Bi2HgSn in Fm-3m, at p = 4.5 GPa
functional: PBEsol
remark: doubtful
electronic DOS in a window of about ±0.2 eV centered on the Fermi energy: 0.629 states/eV per atom
average vF: 8.683 10⁵ m/s

SrPt4Sn in F-43m, on the lattice of SrAu4Sn
functional: AM05
electronic DOS in a window of about ±0.2 eV centered on the Fermi energy: 0.603 states/eV per atom

AlB2-type titanium diboride in P6/mmm, shear strain of +1.12% between the [1-100] and [11-20] directions
functional: HLE17
electronic DOS in a window of about ±0.2 eV centered on the Fermi energy: 0.152 states/eV per atom
average vF: 3.947 10⁵ m/s

OsRuZr8 in P-1, -1.6% [001] uniaxial strain
functional: r2SCAN
electronic DOS in a window of about ±0.2 eV centered on the Fermi energy: 0.993 states/eV per atom
strain energy Es: 2.871 meV per atom
applied uniaxial stress (σ > 0 for tension): -2.969 GPa

Al2GaNi4Y in R-3m
functional: PBEsol
electronic DOS in a window of about ±0.2 eV centered on the Fermi energy: 0.425 states/eV per atom
G_Hill: 59.26 GPa
Hill-averaged Young's modulus: 154.0 GPa
elastic tensor component C11: 236.2 GPa
elastic tensor component C12: 106.7 GPa
elastic tensor component C13: 83.43 GPa

In4Cd3 in R-3m, at 3 GPa
functional: r2SCAN
remark: doubtful
electronic DOS in a window of about ±0.2 eV centered on the Fermi energy: 0.390 states/eV per atom

Al2In3P5 in C2/m, biaxial ε∥ = +2.4%, (001) plane
functional: r2SCAN
electronic DOS in a window of about ±0.2 eV centered on the Fermi energy: 0.426 states/eV per atom
strain energy Es: 10.90 meV per atom
half-trace of the in-plane stress tensor (compression negative): 3.628 GPa

Fe7Ge in Fm-3m, on the lattice of Ni7Ge
functional: PBEsol
electronic DOS in a window of about ±0.2 eV centered on the Fermi energy: 1.450 states/eV per atom
spin polarisation near the Fermi level: 7.51 %
max. atomic spin moment ms: 1.997 Bohr magnetons

Ge3InO in Cmcm
functional: r2SCAN
electronic DOS in a window of about ±0.2 eV centered on the Fermi energy: 0.375 states/eV per atom

BaLaP2Pd2 in P-3m1, biaxial ε∥ = -2.4%, (0001) plane
functional: HSE06
electronic DOS in a window of about ±0.2 eV centered on the Fermi energy: 0.177 states/eV per atom

AlCaF6 in Fm-3m
functional: LDA
electronic DOS in a window of about ±0.2 eV centered on the Fermi energy: 1.279 states/eV per atom

CaAgAs2 in P4/nmm
functional: vdW-DF-cx
electronic DOS in a window of about ±0.2 eV centered on the Fermi energy: 0.587 states/eV per atom

FeLaSi2 in Cmcm
functional: HISS
electronic DOS in a window of about ±0.2 eV centered on the Fermi energy: 0.327 states/eV per atom

CuP2Si in I-42d, -3.6% strain along [100], no Poisson relaxation
functional: SG4
electronic DOS in a window of about ±0.2 eV centered on the Fermi energy: 0.481 states/eV per atom
strain energy Es: 7.225 meV per atom
applied uniaxial stress (σ > 0 for tension): -3.685 GPa

BaSSe2V in Amm2, ferromagnetic configuration
functional: HLE17
electronic DOS in a window of about ±0.2 eV centered on the Fermi energy: 0.400 states/eV per atom
spin polarisation near the Fermi level: 91.89 %
max. atomic spin moment ms: 1.932 Bohr magnetons

A15 Mo3Pt in Pm-3n, at p = 10 GPa
functional: HSE06
electronic DOS in a window of about ±0.2 eV centered on the Fermi energy: 0.517 states/eV per atom

vanadium ditelluride (VTe2) in P-3m1
functional: HSE06
electronic DOS in a window of about ±0.2 eV centered on the Fermi energy: 0.380 states/eV per atom
spin polarisation near the Fermi level: 37.99 %
max. atomic spin moment ms: 1.898 Bohr magnetons

Fe3O5Sr2 in Immm, at the lattice parameters of Sr2Cu3O5
functional: BEEF-vdW
electronic DOS in a window of about ±0.2 eV centered on the Fermi energy: 0.399 states/eV per atom
spin polarisation near the Fermi level: -73.58 %
max. atomic spin moment ms: 3.427 Bohr magnetons

TiIrGe in P-62m
functional: TM
electronic DOS in a window of about ±0.2 eV centered on the Fermi energy: 0.684 states/eV per atom
E − E(Pnma): 15.89 meV per atom

BGa3P2Sb2 in Cm, shear strain of +1.5% between the [100] and [010] directions
functional: r2SCAN
electronic DOS in a window of about ±0.2 eV centered on the Fermi energy: 0.025 states/eV per atom
strain energy Es: 0.806 meV per atom
shearing stress: 0.807 GPa

CCaRu in P4/nmm, at p = 1.5 GPa
functional: v2-sregTM
electronic DOS in a window of about ±0.2 eV centered on the Fermi energy: 0.458 states/eV per atom

CoIrTi4 in P4/mmm, shear strain of +3.6% between the [100] and [001] directions
functional: PBEsol
electronic DOS in a window of about ±0.2 eV centered on the Fermi energy: 0.631 states/eV per atom
spin polarisation near the Fermi level: 1.96 %
strain energy Es: 5.274 meV per atom
shearing stress: 3.304 GPa

Pd4Si in P4/nmm, shear strain of +2.4% between the [100] and [001] directions
functional: MS1
electronic DOS in a window of about ±0.2 eV centered on the Fermi energy: 0.390 states/eV per atom

Ba2O6ScSr in Fm-3m
functional: OFR2
electronic DOS in a window of about ±0.2 eV centered on the Fermi energy: 1.581 states/eV per atom

CaCo2AsP in I4mm
functional: HISS
electronic DOS in a window of about ±0.2 eV centered on the Fermi energy: 0.259 states/eV per atom
spin polarisation near the Fermi level: 12.53 %
max. atomic spin moment ms: 0.969 Bohr magnetons

Ba2GaO6W in Fm-3m
functional: PBEsol
electronic DOS in a window of about ±0.2 eV centered on the Fermi energy: 0.619 states/eV per atom
G_Hill: 86.46 GPa
Hill-averaged Young's modulus: 222.4 GPa
elastic tensor component C11: 265.4 GPa
elastic tensor component C12: 127.3 GPa
elastic tensor component C44: 100.5 GPa

Hf3Rh2PdAl3 in P-62m, -1% biaxial strain in the (0001) plane
functional: mBEEF
electronic DOS in a window of about ±0.2 eV centered on the Fermi energy: 0.438 states/eV per atom

InMnPt6 in P4/mmm
functional: PBEsol
electronic DOS in a window of about ±0.2 eV centered on the Fermi energy: 0.769 states/eV per atom
spin polarisation near the Fermi level: 15.00 %
max. atomic spin moment ms: 3.624 Bohr magnetons
orbital contribution to the magnetic moment of the most magnetic element: 0.034 Bohr magnetons

famatinite Cu3S4Sb, -0.8% [110] uniaxial strain
functional: LDA
electronic DOS in a window of about ±0.2 eV centered on the Fermi energy: 0.174 states/eV per atom

Ni2O5Sr3 in Cmmm
functional: BEEF-vdW
electronic DOS in a window of about ±0.2 eV centered on the Fermi energy: 0.533 states/eV per atom
spin polarisation near the Fermi level: -41.54 %
max. atomic spin moment ms: 0.185 Bohr magnetons

Br2Cl4CsNbRb in I-4m2, +1.5% [001] uniaxial strain
functional: LDA
electronic DOS in a window of about ±0.2 eV centered on the Fermi energy: 1.169 states/eV per atom

MnP2SrV in I-4m2
functional: PBEsol
remark: doubtful
electronic DOS in a window of about ±0.2 eV centered on the Fermi energy: 0.607 states/eV per atom
spin polarisation near the Fermi level: -29.58 %
max. atomic spin moment ms: 2.064 Bohr magnetons
magnetocrystalline anisotropy energy (MAE, easy axis positive): 0.037 meV per atom
volumetric magnetocrystalline anisotropy Kmc (positive for easy axis, negative for easy plane): 0.341 MJ/m³
orbital contribution to the magnetic moment of the most magnetic element: 0.023 Bohr magnetons